{"compound": "gaseous GeCl3(StBu)⁻", "system": "doublet, anion of: (tert-butanethiolato)trichlorogermane", "method": "ωB97X-D3(BJ)", "largest Cl–Ge–S bond angle [deg]": 107}